Simulation summary

## AgAu3O2 (R-3m)
PBEsol results
density: 11.75 g/cm³
average distance from each atom to its closest neighbor: 2.065 Å
length of lattice vector a: 6.002 Å
c lattice constant: 9.933 Å
average Au-site bond length (2 nearest neighbors): 2.026 Å

## MnPBr (Pca2_1), antiferromagnetic order between adjacent (001) planes
LDA results
D(E) averaged from about 0.4 eV below to about 0.4 eV above EF: 0.576 states/eV per atom
maximum local spin moment: 2.266 μB
E − EFM (FM-initialized reference): -146.1 meV per Mn atom

## C, sheet, biaxially strained in plane by +2.4%
rSCAN results
lowest optical phonon frequency at Γ (imaginary shown as negative): 894.8 cm⁻¹

## MnCr2Se2O10 (C2/m)
r2SCAN results
net magnetization: 0.33 Bohr magnetons per atom